Computed values

At the PBEsol on HSE06 geometries level, N in an interstitial position in HfZrO4 (Pc) (polar orthorhombic phase, Hf and Zr in alternate (001) planes, charge -2, spin 1/2, about C1 symmetry, nucleus: O with 2 Zr at 2.03 to 2.61 Å and 2 Hf at 2.08 to 2.15 Å, 2.55 Å from the atom with the most spin) (remark: this charge is never the stable one) shows a Fermi contact hyperfine coupling a_iso of ¹⁷O of -10.6 MHz, a ¹⁷O anisotropic hfi parameter (A∥ − a)/2 of -4.52 MHz and a Voronoi spin population of the atom of 0.029 electrons.